Cs2Au4AsP in Amm2 by r²SCAN -> energy of mixing ΔE_mix (reference states: CsAu2P and CsAu2As, both in space group Cmcm) 3.988 meV per atom